- LiAg2F6 (C2/c): HSE06 hybrid DFT calculated minimum vertical gap between the valence and conduction bands 1.19 eV